CdSn2Sb2 [R-3m], (01-15) surface / r2SCAN+rVV10 / surface formation energy 0.5 J m-2
tetragonal LaRhZr [P4/nmm] / G0W0@r2SCAN / τ_e at 2 eV (G₀W₀) 8.2 fs / G0W0 electron inelastic mean free path at 2 eV 1.0 nm / G0W0 electron inelastic mean free path at 5 eV 0.3 nm / G0W0 hole lifetime at 2 eV 7.3 fs / G0W0 hole inelastic mean free path at 2 eV 1.44 nm